When the reaction Cd* + 2 F* + NH3(g) → Cd vacancy + CdF2(NH3)(g) at a top Cd atom (originally bonded to 7 F) on CdF2(111) (1.50 nm² slab cell) is calculated with r2SCAN+rVV10 (remark: not checked against measurements), the overall reaction energy per atom removed is 3.95 eV.

We ran rev-vdW-DF2//r2SCAN+rVV10 on the etch reaction MgF2(s) + NH3(g) → MgF(NH2)(g) + HF(g) of solid MgF2 (P42/mnm) (remark: only r2SCAN+rVV10 has a lab check's verdict) and found that its overall reaction energy per atom removed is 5.11 eV.

We ran r2SCAN+rVV10 on the etch reaction BaF2(s) + 2 NH3(g) → BaF2(NH3)2(g) of solid BaF2 (Fm-3m) and found that its overall reaction energy per atom removed is 2.68 eV.

We ran RPBE//r2SCAN+rVV10 on the reaction Mg* + 2 Cl* + 2 CH3SH(g) → Mg vacancy + Mg(SCH3)2(g) + 2 HCl(g) at a top Mg atom (originally bonded to 5 Cl) on MgCl2(10-14) (1.56 nm² slab cell) (remark: r2SCAN+rVV10 missed its lab check on which materials etch) and found that its overall reaction energy per atom removed is 3.68 eV.

We ran rev-vdW-DF2//r2SCAN+rVV10 on the reaction Al* + 3 F* + 3 CH3SH(g) → Al vacancy + Al(SCH3)3(g) + 3 HF(g) at a top Al atom (originally bonded to 3 O and 3 F) on fluorinated α-Al2O3(0001), with 15.3 F per nm² (1.37 nm² cell) (remark: r2SCAN+rVV10 missed its lab check on which materials etch) and found that its overall reaction energy per atom removed is 6.21 eV.

We ran ωB97M-V//r2SCAN+rVV10 on the reaction Ni* + 2 F* + 2 Si(CH3)3(OCH3)(g) → Ni vacancy + Ni(OCH3)2(g) + 2 SiF(CH3)3(g) at a top Ni atom (originally bonded to 5 F) on NiF2(110) (1.20 nm² slab cell) (remark: r2SCAN+rVV10 missed its lab check on which materials etch) and found that its overall reaction energy per atom removed is 5.09 eV.

When the reaction Ga* + 3 F* + 2 H2(g) → Ga vacancy + GaH2F(g) + 2 HF(g) at a top Ga atom (originally bonded to 5 F) on GaF3(01-12) at its fivefold site (2.01 nm² cell) is calculated with HSE06-D3(BJ)//r2SCAN+rVV10 (remark: r2SCAN+rVV10 missed its lab check on which materials etch), the overall reaction energy per atom removed is 5.00 eV.

We ran ωB97M-V//r2SCAN+rVV10 on the etch reaction SnO2(s) + 4 iPrOH(g) → Sn(OiPr)4(g) + 2 H2O(g) of solid SnO2 (P42/mnm) (remark: only r2SCAN+rVV10 has a lab check's verdict) and found that its overall reaction energy per atom removed is 1.89 eV.